First-principles data

InN (P6_3mc), Si_N at the (10-10) IDB* inversion domain boundary, q = -1
functional: r2SCAN meta-GGA
remark: not checked against measurements
ΔE_seg (site adjacent to the fault plane, nearest position, negative = segregation favored): 0.172 eV
segregation energy at the lowest-energy site near the fault (negative = bound): -0.006 eV

GaSb (F-43m), interstitial H at the intrinsic stacking fault on (111), charge +1
functional: PBEsol on r²SCAN geometries
remark: not checked against measurements
minimum segregation energy over sites in the planar fault, for the side of the polar fault on which the defect has the lower energy, negative if bound to the fault: -0.042 eV